Relaxed structures from a DFT study of an O vacancy near the interface of amorphous ZrO2 on amorphous Al2O3

They can include metastable forms and reference structures, such as a clean host or a free molecule. Learned potentials proposed many of the starting structures, and made any amorphous part.

A reaction's end (Al52H2O157Zr40, charge +2), relaxed in r2SCAN:
251
Lattice="11 0 0 0 11 0 0 0 23.5601" pbc="T T T"
O 0.684 4.485 0.14
Al 3.264 7.113 0.091
Zr 10.997 6.533 0.159
Zr 4.605 2.228 0.419
Zr 1.091 9.439 0.359
O 9.586 3.073 0.524
O 7.015 7.214 0.516
O 2.301 0.121 0.567
O 3.707 5.393 0.562
Zr 8.107 1.76 0.822
O 10.051 8.264 1.027
Zr 7.991 8.876 1.05
Zr 4.45 9.963 1.052
O 1.613 7.531 1.313
O 4.338 7.76 1.434
O 8.553 10.899 1.426
O 0.829 1.916 1.643
O 7.424 4.965 1.577
O 6.28 9.785 1.766
Zr 5.348 5.779 1.859
O 4.317 1.048 1.993
O 4.985 3.655 2
Zr 10.981 3.766 2.14
O 10.196 5.84 2.107
O 0.735 9.805 2.373
O 6.942 1.596 2.606
Zr 2.071 0.581 2.738
O 3.316 9.846 2.752
O 1.623 4.293 3.022
Zr 10.627 8.054 3.013
O 8.486 8.906 3.098
Zr 2.96 7.914 3.28
Zr 8.299 5.34 3.359
O 3.934 6.138 3.383
O 6.642 6.696 3.363
Zr 7.419 10.746 3.428
Zr 5.174 2.373 3.575
O 9.483 3.599 3.569
O 1.22 7.048 3.961
O 9.057 0.757 4.127
O 3.293 1.586 4.107
O 6.934 3.932 4.197
O 0.956 0.789 4.414
O 9.397 6.952 4.382
O 6.008 9.562 4.436
Zr 2.652 4.955 4.545
O 4.393 3.893 4.713
Zr 7.45 7.932 4.847
O 10.885 8.985 4.918
Zr 8.328 2.503 4.988
O 6.45 1.482 5.188
O 3.417 8.334 5.24
Zr 10.387 10.862 5.431
O 1.76 3.414 5.638
O 8.416 9.722 5.58
O 7.537 5.988 5.689
Zr 2.335 1.448 5.931
Zr 5.848 4.735 5.966
Zr 10.973 7.156 5.971
Zr 4.783 9.496 6.118
O 10.002 1.93 6.227
O 1.67 5.911 6.151
O 4.132 0.465 6.347
O 10.261 5.215 6.331
O 4.24 5.927 6.478
O 6.497 8.323 6.64
O 7.726 3.497 6.7
O 1.291 10.907 6.7
O 4.873 3.34 7.229
Zr 0.828 4.195 7.255
Zr 5.776 1.488 7.425
O 1.129 8.119 7.374
Zr 8.508 5.308 7.485
Zr 7.832 9.678 7.538
O 9.923 10.449 7.507
O 7.78 0.804 7.629
Zr 2.954 6.961 7.556
O 9.357 7.396 7.632
O 1.658 2.368 7.935
O 5.846 10.376 7.895
O 6.454 5.395 7.973
O 3.764 8.791 7.983
Zr 9.551 1.578 8.181
Zr 0.748 9.903 8.33
O 10.089 3.69 8.378
O 1.589 5.609 8.597
O 4.109 1.107 8.995
Zr 5.145 4.369 9.055
O 6.221 2.551 9.171
O 10.964 0.708 9.493
O 8.675 5.581 9.519
O 8.423 9.288 9.498
Zr 4.419 10.099 9.492
O 3.964 6.29 9.587
O 2.234 10.488 9.72
Zr 2.343 1.91 9.804
O 3.281 3.756 9.816
Zr 9.537 7.488 9.85
O 8.863 2.164 10.043
O 0.155 8.747 9.957
O 5.786 8.484 10.245
Zr 9.662 3.959 10.42
O 5.977 0.013 10.619
O 0.874 3.7 10.613
Zr 2.075 5.434 10.575
Zr 5.648 1.944 11.027
O 5.827 4.121 11.034
O 10.735 6.081 10.992
O 2.175 7.473 11.129
Zr 7.316 9.585 11.185
Zr 4.426 7.405 11.307
Zr 10.168 0.803 11.41
Zr 1.669 9.365 11.4
O 3.782 9.374 11.412
O 3.741 1.712 11.521
O 8.54 7.776 11.637
O 1.306 1.409 11.749
O 8.267 0.296 11.944
O 10.126 2.682 12.141
O 8.538 4.724 12.153
Al 6.708 4.914 12.265
O 3.344 5.661 12.288
O 6.177 6.604 12.299
O 10.949 10.081 12.322
Al 0.806 3.181 12.351
Al 10.077 5.831 12.615
Al 2.743 1.295 12.943
O 6.501 2.08 12.89
O 0.429 4.79 13.162
Al 7.538 7.402 13.196
O 6.992 9.125 13.18
H 0.621 7.359 13.293
O 2.128 10.443 13.384
Al 8.127 1.319 13.5
O 2.128 2.963 13.537
H 0.094 7.79 13.614
O 4.204 0.69 13.885
O 9.831 0.748 13.87
Al 3.144 6.264 13.911
O 8.944 6.363 13.889
O 6.687 4.576 14.013
O 3.627 8.036 13.987
Al 0.312 10.672 14.075
Al 5.641 1.539 14.377
Al 8.406 4.541 14.363
Al 3.593 10.001 14.41
O 8.66 2.806 14.452
O 7.034 0.469 14.714
O 4.564 5.819 14.805
Al 1.462 4.039 14.883
Al 6.861 9.71 14.852
O 6.774 7.36 14.969
O 0.866 1.172 15.079
Al 10.217 2.088 15.122
O 2.021 5.756 15.194
Al 4.967 7.57 15.231
Al 5.561 4.551 15.374
O 5.158 9.471 15.362
O 10.836 9.577 15.37
O 10.781 3.822 15.523
O 5.29 2.8 15.578
O 8.225 9.19 15.851
O 3.014 10.69 15.954
O 8.401 5.159 16.072
Al 8.198 7.333 16.135
Al 2.186 1.266 16.246
O 2.364 3.129 16.168
O 9.961 7.06 16.437
O 9.636 1.205 16.533
Al 9.3 10.415 16.586
Al 10.226 5.183 16.672
Al 0.054 8.436 16.703
O 4.294 7.39 16.86
Al 2.276 6.22 16.986
O 5.884 4.864 17.122
Al 4.296 10.272 17.207
O 1.626 7.883 17.33
O 5.26 0.699 17.396
Al 5.505 2.364 17.36
O 0.734 5.468 17.523
O 7.245 2.817 17.592
Al 7.641 4.625 17.612
O 7.341 7.14 17.707
Al 8.521 1.641 17.802
O 10.355 9.687 17.814
O 8.016 10.965 17.843
O 2.476 1.489 17.946
Al 2.531 3.334 17.963
O 3.196 5.133 18.045
Al 5.594 7.603 18.032
O 9.584 4.359 18.164
O 5.538 9.334 18.181
O 2.953 10.036 18.417
O 4.387 3.118 18.592
Al 4.882 4.938 18.661
Al 2.12 8.612 18.883
Al 6.88 10.207 18.919
O 1.156 3.509 19.129
Al 0.16 5.013 19.229
O 7.612 5.095 19.327
O 9.137 2.043 19.37
O 5.281 6.552 19.377
Al 10.673 10.348 19.438
Al 2.648 0.469 19.477
Al 7.993 6.937 19.494
O 9.721 6.842 19.673
O 7.627 8.81 19.719
O 0.823 0.61 19.75
Al 8.817 3.821 19.839
O 0.668 8.957 19.838
O 1.122 6.222 20.157
O 3.04 7.89 20.171
O 6.665 0.407 20.279
Al 0.952 2.284 20.397
O 2.706 1.97 20.491
O 5.31 4.397 20.455
Al 3.934 3.182 20.605
Al 10.997 7.527 20.608
O 9.414 10.746 20.578
Al 8.236 1.248 20.74
O 10.271 4.226 20.761
O 3.713 10.607 20.775
Al 2.676 6.29 21.022
O 7.825 3.018 21.097
Al 5.678 6.05 21.193
O 7.234 6.924 21.212
O 2.949 4.506 21.356
Al 7.203 8.662 21.425
Al 3.93 8.854 21.398
Al 5.241 0.259 21.458
O 5.032 2.195 21.61
O 5.626 9.343 21.714
Al 6.346 3.43 21.857
O 4.292 6.93 21.957
O 0.398 2.376 22.102
O 0.048 8.056 22.307
Al 9.491 10.585 22.33
O 8.422 0.965 22.506
Al 10.311 3.824 22.562
O 6.317 5.035 22.61
O 8.365 9.252 22.603
O 1.915 6.335 22.673
O 9.37 5.482 22.94
Al 2.453 4.525 23.127
O 3.069 8.897 23.052
O 0.026 10.932 23.073
O 5.075 0.326 23.238
O 2.724 2.752 23.436
Al 1.238 1.501 23.476
O 6.554 2.674 23.517
Al 7.698 5.691 23.497

A reaction's end (Al52H2O157Zr40, charge +2), relaxed in HSE06:
251
Lattice="11 0 0 0 11 0 0 0 23.5601" pbc="T T T"
Al 3.267 7.12 0.128
O 0.702 4.49 0.166
Zr 0.008 6.536 0.178
Zr 4.635 2.191 0.426
Zr 1.107 9.447 0.381
O 9.607 3.06 0.532
O 7.088 7.255 0.455
O 2.301 0.124 0.595
O 3.725 5.403 0.592
Zr 8.132 1.753 0.819
O 10.071 8.273 1.04
Zr 8.011 8.898 1.047
Zr 4.465 9.957 1.094
O 1.633 7.55 1.299
O 8.566 10.911 1.427
O 4.349 7.752 1.478
O 7.399 5.006 1.582
O 0.857 1.938 1.673
O 6.298 9.786 1.772
Zr 5.328 5.752 1.907
O 4.34 1.023 2.002
O 4.984 3.627 2.007
O 10.188 5.834 2.103
Zr 10.989 3.793 2.161
O 0.722 9.835 2.366
O 6.955 1.592 2.6
Zr 2.061 0.578 2.76
O 3.295 9.833 2.765
Zr 10.611 8.122 3.034
O 1.593 4.326 3.084
O 8.483 8.931 3.105
Zr 2.972 7.91 3.313
Zr 8.299 5.364 3.352
O 3.925 6.122 3.409
O 6.652 6.716 3.369
Zr 7.435 10.759 3.441
Zr 5.183 2.345 3.579
O 9.473 3.62 3.562
O 1.201 7.157 3.947
O 9.062 0.778 4.145
O 3.293 1.563 4.114
O 6.944 3.953 4.191
O 0.959 0.781 4.44
O 9.386 6.977 4.376
O 6.018 9.584 4.451
Zr 2.691 4.918 4.59
O 4.414 3.855 4.71
Zr 7.448 7.955 4.858
O 10.839 9.025 4.94
Zr 8.326 2.522 4.979
O 6.465 1.491 5.176
O 3.451 8.325 5.275
Zr 10.374 10.899 5.477
O 8.406 9.769 5.594
O 1.783 3.405 5.672
O 7.511 6.016 5.696
Zr 2.332 1.444 5.943
Zr 5.854 4.724 5.962
Zr 10.962 7.178 5.961
O 1.641 5.932 6.093
Zr 4.796 9.519 6.146
O 9.972 1.96 6.255
O 10.245 5.237 6.312
O 4.126 0.476 6.369
O 4.194 5.88 6.419
O 6.508 8.38 6.649
O 7.71 3.518 6.674
O 1.264 10.939 6.731
O 4.863 3.315 7.221
Zr 0.782 4.205 7.238
O 1.124 8.145 7.363
Zr 5.76 1.498 7.474
Zr 8.492 5.292 7.466
Zr 2.947 6.986 7.483
Zr 7.811 9.772 7.537
O 9.383 7.388 7.586
O 9.907 10.494 7.554
O 7.776 0.865 7.696
O 6.416 5.349 7.938
O 5.825 10.413 7.922
O 1.594 2.388 7.96
O 3.773 8.797 7.991
Zr 9.569 1.659 8.237
O 10.041 3.781 8.398
Zr 0.737 9.928 8.362
O 1.623 5.593 8.501
O 4.049 1.099 9.042
Zr 5.102 4.345 9.028
O 6.172 2.538 9.22
O 10.99 0.781 9.521
O 8.554 5.645 9.476
O 4.027 6.22 9.495
O 8.328 9.255 9.475
Zr 4.368 10.107 9.535
Zr 9.488 7.509 9.703
Zr 2.275 1.906 9.823
O 3.227 3.728 9.792
O 2.184 10.469 9.782
O 0.071 8.786 9.934
O 8.945 2.249 10.093
O 5.767 8.547 10.246
Zr 9.588 4.142 10.532
Zr 2.089 5.446 10.458
O 5.913 0.027 10.683
O 0.831 3.817 10.655
O 2.218 7.475 10.735
O 10.651 6.137 10.809
Zr 5.547 1.967 11.078
O 5.622 4.117 11.056
Zr 4.403 7.393 11.18
Zr 7.304 9.665 11.184
Zr 10.166 0.969 11.442
Zr 1.579 9.25 11.424
O 3.71 9.305 11.432
O 3.663 1.693 11.57
O 8.697 7.766 11.678
O 1.252 1.562 11.817
O 8.251 0.366 11.926
O 8.292 4.635 12.089
O 10.12 2.851 12.231
Al 6.55 4.921 12.24
O 6.128 6.643 12.23
O 10.93 10.219 12.238
O 3.252 5.797 12.26
Al 0.784 3.338 12.376
Al 10.182 6.685 12.477
O 6.404 2.064 12.922
H 0.378 7.78 12.857
Al 2.65 1.332 13.001
O 0.294 5.154 12.994
O 7.015 9.128 13.132
Al 7.497 7.39 13.152
O 2.087 10.427 13.349
Al 8.076 1.358 13.505
O 2.091 3.142 13.557
O 9.83 0.801 13.84
O 8.925 6.408 13.783
H 0.586 5.421 13.873
Al 3.117 6.294 13.916
O 4.067 0.748 14.008
O 6.652 4.654 13.987
Al 0.295 10.686 14.019
Al 8.419 4.596 14.105
O 3.526 8.053 14.085
Al 5.582 1.508 14.441
O 8.65 2.858 14.423
Al 3.519 9.968 14.413
O 7.016 0.452 14.691
O 4.532 5.848 14.819
Al 6.87 9.681 14.826
O 6.755 7.401 14.937
O 0.942 1.206 15.02
Al 10.217 2.121 15.062
Al 1.646 3.865 15.117
O 2.002 5.656 15.188
Al 4.943 7.6 15.237
O 5.151 9.486 15.307
O 10.891 3.819 15.441
Al 5.584 4.599 15.361
O 10.825 9.647 15.372
O 5.314 2.862 15.547
O 8.248 9.184 15.819
O 8.438 5.174 15.969
O 2.923 10.515 15.992
Al 8.229 7.308 16.07
Al 2.216 1.127 16.284
O 2.545 2.979 16.265
O 10.007 7.064 16.374
O 9.66 1.221 16.485
Al 9.34 10.416 16.538
Al 10.224 5.173 16.61
Al 0.077 8.455 16.67
O 4.349 7.453 16.887
Al 2.244 6.173 17.014
O 5.148 0.722 17.138
O 5.915 4.887 17.104
Al 4.315 10.202 17.176
Al 5.508 2.36 17.295
O 1.631 7.847 17.328
O 7.247 2.796 17.544
Al 7.681 4.604 17.535
O 0.719 5.417 17.507
O 7.402 7.14 17.677
Al 8.54 1.642 17.759
O 10.387 9.704 17.798
O 8.043 10.965 17.812
O 2.431 1.387 17.992
O 3.214 5.096 18.031
Al 5.669 7.622 18.029
Al 2.597 3.222 18.056
O 9.574 4.309 18.084
O 5.627 9.37 18.162
O 3.022 9.98 18.461
O 4.429 3.085 18.577
Al 4.916 4.933 18.642
Al 2.142 8.572 18.888
Al 6.99 10.164 18.938
O 1.164 3.479 19.133
Al 0.155 4.992 19.226
O 9.137 2.024 19.34
O 7.629 5.064 19.266
O 5.32 6.554 19.36
Al 10.696 10.327 19.44
Al 2.669 0.41 19.521
Al 8.037 6.885 19.465
O 9.772 6.744 19.646
O 7.709 8.764 19.724
O 0.855 0.56 19.84
Al 8.813 3.792 19.8
O 0.664 8.908 19.813
O 1.156 6.177 20.156
O 3.038 7.872 20.206
O 6.69 0.381 20.266
Al 0.983 2.263 20.416
O 5.314 4.396 20.442
O 2.748 1.975 20.457
Al 3.964 3.183 20.646
Al 0.021 7.476 20.601
O 9.425 10.741 20.563
Al 8.248 1.242 20.722
O 10.264 4.183 20.744
O 3.728 10.59 20.819
O 7.819 2.998 21.061
Al 2.695 6.273 21.052
Al 5.701 6.04 21.181
O 7.273 6.886 21.183
O 2.975 4.493 21.395
Al 7.248 8.619 21.43
Al 3.957 8.826 21.42
Al 5.275 0.217 21.465
O 5.056 2.183 21.634
O 5.667 9.315 21.672
Al 6.374 3.415 21.87
O 4.317 6.918 21.964
O 0.445 2.386 22.123
O 0.043 8.005 22.298
Al 9.511 10.594 22.317
O 8.454 0.98 22.494
Al 10.33 3.823 22.57
O 6.351 5.025 22.593
O 8.383 9.27 22.601
O 1.935 6.326 22.695
O 9.394 5.465 22.949
O 3.109 8.899 23.082
O 0.045 10.915 23.071
O 5.085 0.289 23.245
Al 2.475 4.524 23.159
Al 1.262 1.518 23.51
O 6.572 2.659 23.528
O 2.765 2.75 23.463
Al 7.714 5.697 23.494

A reaction's end (Al52H2O157Zr40, charge +2), relaxed in HSE06:
251
Lattice="11 0 0 0 11 0 0 0 23.5601" pbc="T T T"
O 0.68 4.526 0.163
Zr 10.977 6.552 0.222
Zr 1.056 9.478 0.371
O 2.268 0.148 0.544
Zr 4.587 2.275 0.459
O 3.808 5.391 0.517
O 9.566 3.089 0.569
O 6.944 7.181 0.557
Zr 8.064 1.797 0.818
O 9.877 8.188 1.043
Zr 7.91 8.859 1.02
Zr 4.388 10.016 1.054
O 8.458 10.914 1.378
O 1.341 7.624 1.475
O 4.281 7.755 1.459
O 7.399 4.952 1.606
O 0.825 1.942 1.657
O 6.201 9.777 1.757
Zr 5.369 5.777 1.924
O 4.268 1.058 1.999
O 4.966 3.656 2.049
O 10.159 5.766 2.116
Zr 10.954 3.78 2.175
O 0.579 9.933 2.311
O 6.9 1.61 2.591
Zr 2.02 0.6 2.744
O 3.18 9.827 2.688
O 1.607 4.295 3.037
Zr 10.634 8.116 2.98
O 8.428 8.945 3.079
Zr 2.948 7.892 3.288
Zr 8.308 5.341 3.385
O 3.916 6.119 3.39
O 6.65 6.689 3.379
Zr 7.387 10.751 3.357
Zr 5.157 2.363 3.612
O 9.474 3.586 3.599
O 1.209 7.066 3.998
O 3.287 1.558 4.126
O 8.991 0.708 4.165
O 6.947 3.933 4.211
O 9.414 6.978 4.344
O 0.945 0.775 4.427
Zr 2.674 4.899 4.543
O 6.061 9.616 4.471
O 4.414 3.885 4.741
Zr 7.487 7.95 4.843
O 10.929 8.995 4.882
Zr 8.32 2.487 5.001
O 6.415 1.536 5.218
O 3.483 8.372 5.167
Zr 10.375 10.836 5.44
O 1.78 3.372 5.635
O 8.508 9.616 5.637
O 7.577 5.99 5.672
Zr 2.333 1.403 5.941
Zr 0.062 7.142 5.907
Zr 5.896 4.717 5.987
O 1.744 5.879 6.13
Zr 4.815 9.476 6.138
O 10 1.878 6.216
O 10.331 5.226 6.326
O 4.137 0.434 6.386
O 4.306 5.925 6.513
O 6.523 8.318 6.625
O 7.799 3.518 6.678
O 1.287 10.868 6.695
O 4.949 3.325 7.24
Zr 0.866 4.165 7.238
O 1.176 8.084 7.348
Zr 5.786 1.45 7.434
Zr 8.565 5.319 7.449
Zr 7.863 9.647 7.543
O 9.947 10.428 7.526
O 7.8 0.773 7.601
Zr 3.003 6.902 7.586
O 9.397 7.356 7.651
O 1.706 2.318 7.915
O 5.879 10.339 7.916
O 6.513 5.362 7.969
O 3.814 8.74 7.971
Zr 9.584 1.529 8.169
Zr 0.78 9.859 8.322
O 10.159 3.627 8.351
O 1.613 5.565 8.557
O 4.177 1.045 9.057
Zr 5.198 4.362 9.061
O 6.259 2.512 9.158
O 0.009 0.654 9.484
O 8.75 5.522 9.475
O 8.447 9.193 9.481
Zr 4.463 10.018 9.509
O 3.973 6.247 9.593
O 3.324 3.706 9.71
O 2.271 10.411 9.698
Zr 2.402 1.891 9.785
Zr 9.601 7.414 9.817
O 8.926 2.115 10.013
O 0.216 8.692 9.957
O 5.787 8.428 10.338
Zr 9.716 3.91 10.377
Zr 2.13 5.384 10.523
O 0.932 3.659 10.608
O 6.019 10.946 10.658
Zr 5.672 1.889 10.97
O 5.863 4.052 11.02
O 10.784 5.999 10.96
O 2.216 7.386 11.193
Zr 7.365 9.51 11.156
Zr 10.253 0.757 11.39
Zr 4.423 7.356 11.446
Zr 1.719 9.286 11.386
O 3.78 9.34 11.404
O 3.77 1.762 11.505
O 8.621 7.659 11.605
O 1.359 1.395 11.738
O 8.372 0.209 11.911
O 10.157 2.626 12.102
O 8.576 4.666 12.082
O 3.353 5.376 12.18
Al 0.816 3.166 12.343
Al 6.763 4.801 12.268
O 6.233 6.489 12.298
O 0.078 10.063 12.353
Al 10.069 5.777 12.565
O 6.607 2.054 12.816
Al 2.777 1.361 12.918
Al 7.6 7.298 13.144
O 7.154 9.034 13.124
O 0.391 4.735 13.19
Al 8.207 1.26 13.437
H 0.594 7.266 13.391
H 0.037 7.764 13.486
O 2.24 10.494 13.483
O 2.092 2.948 13.576
O 3.811 7.62 13.587
Al 3.213 5.955 13.805
O 9.902 0.725 13.867
O 4.269 0.895 13.873
O 8.963 6.259 13.882
O 6.749 4.463 14.033
Al 0.374 10.658 14.109
Al 5.781 1.605 14.333
O 8.69 2.745 14.44
Al 8.468 4.485 14.412
Al 3.723 10.317 14.475
O 7.061 0.408 14.643
Al 6.867 9.636 14.746
O 4.585 5.597 14.793
Al 1.393 4.052 14.889
O 6.786 7.313 14.922
Al 4.951 7.449 15.015
O 5.12 9.358 14.984
Al 10.228 2.052 15.137
O 2.039 5.734 15.139
O 0.876 1.152 15.162
Al 5.648 4.449 15.423
O 10.852 9.566 15.383
O 10.733 3.821 15.558
O 5.412 2.689 15.695
O 8.179 9.193 15.858
O 3.229 10.919 16.049
O 8.395 5.13 16.106
Al 8.167 7.347 16.121
O 2.329 3.178 16.199
Al 2.179 1.371 16.297
O 9.919 7.077 16.447
O 9.634 1.205 16.554
Al 9.234 10.426 16.614
Al 10.217 5.218 16.693
O 4.237 7.314 16.667
Al 0.019 8.449 16.722
Al 2.334 6.277 16.917
O 5.877 4.836 17.161
O 1.608 7.92 17.352
Al 5.564 2.384 17.508
O 0.75 5.527 17.492
Al 4.154 10.485 17.499
O 7.29 2.869 17.698
Al 7.627 4.703 17.669
O 7.278 7.13 17.659
O 7.972 0.033 17.834
Al 8.562 1.68 17.839
O 10.313 9.709 17.829
O 5.362 0.708 17.873
Al 5.506 7.594 17.889
O 2.511 1.536 17.997
Al 2.533 3.402 17.983
O 3.174 5.181 18.044
O 5.393 9.324 18.026
O 9.604 4.453 18.227
O 2.768 10.11 18.51
O 4.356 3.164 18.616
Al 4.841 4.973 18.672
Al 6.66 10.384 18.799
Al 2.004 8.63 18.938
O 1.15 3.562 19.117
Al 0.176 5.055 19.206
O 5.234 6.609 19.299
O 9.181 2.071 19.405
O 7.601 5.169 19.375
Al 7.905 7.064 19.461
Al 10.6 10.398 19.457
Al 2.517 0.561 19.578
O 7.436 8.94 19.589
O 9.619 7.002 19.704
O 0.714 0.706 19.765
Al 8.807 3.869 19.866
O 0.587 9.017 19.902
O 1.036 6.285 20.208
O 2.966 7.947 20.213
O 6.62 0.449 20.325
Al 0.824 2.397 20.428
O 5.225 4.469 20.457
O 2.596 2.059 20.557
O 9.343 10.752 20.603
Al 8.201 1.271 20.737
Al 3.848 3.252 20.656
Al 10.9 7.588 20.669
O 10.297 4.192 20.782
O 3.648 10.693 20.794
O 7.756 3.032 21.038
Al 5.697 6.109 21.14
Al 2.605 6.35 21.067
O 7.164 7.084 21.15
Al 7.13 8.824 21.316
O 2.867 4.578 21.388
Al 3.872 8.939 21.399
Al 5.19 0.333 21.482
O 4.967 2.266 21.628
O 5.548 9.429 21.713
Al 6.312 3.471 21.842
O 4.302 6.968 21.911
O 0.359 2.398 22.163
O 0.03 8.066 22.372
Al 9.424 10.621 22.363
O 8.411 1.042 22.507
O 6.394 5.089 22.52
Al 10.301 3.852 22.619
O 8.261 9.307 22.586
O 1.953 6.415 22.78
O 9.357 5.489 22.957
O 3.076 8.909 23.081
O 10.978 10.92 23.075
Al 2.45 4.573 23.174
O 5.031 0.388 23.257
Al 1.234 1.546 23.497
O 6.521 2.726 23.51
O 2.72 2.801 23.466
Al 7.693 5.683 23.541
Al 3.459 7.109 23.552
